DFT results

Task: estimate the r²SCAN+U (on a learned potential's structures, which DFT didn't relax again where its forces were small, with any size correction from that potential's own relaxations) result for Al4Mo2O9 in P-3c1 (ion: Cu, by: interstitial, directions: 1).
Answer: copper interstitial migration energy along the most favorable pathway 2.88 eV

Task: estimate the r²SCAN+U (on a learned potential's structures, which DFT didn't relax again where its forces were small, with any size correction from that potential's own relaxations) result for MnAl4Cr3O12 in P-1 (ion: Cu, by: interstitial, directions: 1).
Answer: copper interstitial migration energy along the most favorable pathway 2.51 eV

Q: What does r²SCAN (on a learned potential's structures, which DFT didn't relax again where its forces were small, with any size correction from that potential's own relaxations) give for Al2Ge3O9 in P-1 (ion: Cu, by: interstitial, directions: 1)?
A: The copper interstitial migration energy along the most favorable pathway is 0.66 eV.

Q: What does r²SCAN (on a learned potential's structures, which DFT didn't relax again where its forces were small, with any size correction from that potential's own relaxations) give for SiC in P-3m1 (ion: Cu, by: interstitial, directions: 1)?
A: The copper interstitial migration energy along the most favorable pathway is 0.56 eV.

Q: What does r²SCAN (on a learned potential's structures, which DFT didn't relax again where its forces were small, with any size correction from that potential's own relaxations) give for Ca8In2O11 in C2/m (remark: here with no correction for the supercell's size)?
A: The copper interstitial migration energy along the most favorable pathway is 1.40 eV.

Task: estimate the r²SCAN (on a learned potential's structures, which DFT didn't relax again where its forces were small, with any size correction from that potential's own relaxations) result for NdPaO4 in Fd-3m (ion: Cu, by: interstitial, directions: 1).
Answer: copper interstitial migration energy along the most favorable pathway 2.76 eV

Task: estimate the r²SCAN+U (on a learned potential's structures, which DFT didn't relax again where its forces were small, with any size correction from that potential's own relaxations) result for TlFeO3 in Pnma (ion: Cu, by: interstitial, directions: 1).
Answer: copper interstitial migration energy along the most favorable pathway 0.44 eV

Q: What does SCAN (on a learned potential's structures, which DFT didn't relax again where its forces were small, with any size correction from that potential's own relaxations) give for Ca2ZnMnO5 in Ima2 (ion: Cu, by: interstitial, directions: 1) (remark: here with no correction for the supercell's size)?
A: The copper interstitial migration energy along the most favorable pathway is 0.45 eV.

Task: estimate the PBEsol (on a learned potential's structures, which DFT didn't relax again where its forces were small, with any size correction from that potential's own relaxations) result for BeScAlO4 in Pnma (ion: Cu, by: interstitial, directions: 1).
Answer: copper interstitial migration energy along the most favorable pathway 0.99 eV

Q: What does r²SCAN (on a learned potential's structures, which DFT didn't relax again where its forces were small, with any size correction from that potential's own relaxations) give for CaBeO2 in P3121 (ion: Cu, by: interstitial, directions: 1)?
A: The copper interstitial migration energy along the most favorable pathway is 0.41 eV.

Q: What does r²SCAN (on a learned potential's structures, which DFT didn't relax again where its forces were small, with any size correction from that potential's own relaxations) give for ScGaO3 in R-3 (ion: Cu, by: interstitial, directions: 1) (remark: here with no correction for the supercell's size)?
A: The copper interstitial migration energy along the most favorable pathway is 1.11 eV.

Task: estimate the r²SCAN (on a learned potential's structures, which DFT didn't relax again where its forces were small, with any size correction from that potential's own relaxations) result for CrAsO4 in Cmcm (ion: Cu, by: interstitial, directions: 1).
Answer: copper interstitial migration energy along the most favorable pathway 2.39 eV